First-principles data

Ga substituting for Cu (next to 2 Ag, 6 Cu and 4 Pd) in Pd2AgCu5 in I4/mmm (1 in 20) was studied in r²SCAN, where its lattice constant a equals 5.408 Å, its lattice constant c equals 7.221 Å, its mean distance from the doped site to its 12 nearest neighbours equals 2.669 Å and its change in volume per atom equals 0.636 %.
Ti-site Rh (8-fold site) in Ti-Sn compound Ti5Sn3 in P63/mcm (substitution level 1/20) was studied in r²SCAN, where its lattice constant a equals 8.026 Å, its lattice constant c equals 5.399 Å, its mean distance from the doped site to its 8 nearest neighbours equals 2.757 Å and its change in volume per atom equals -0.851 %.
Within PBEsol, Ge-site Si in manganese iron germanide (Mn3Fe2Ge3) in P63/mcm (substitution level 1/12) is found to have a lattice constant a of 6.981 Å, a lattice constant c of 4.770 Å, a mean distance from the doped site to its 11 nearest neighbours of 2.501 Å and a change in volume per atom of -0.923 %.
Within r²SCAN, scandium oxide (Sc4O) in Pm-3m is found to have a lattice constant a of 4.553 Å.